{"formula": "Ti3Co3GeSi2", "sg": "#174", "xc": "PBE", "total magnetic moment per atom [μB/atom]": 0.04}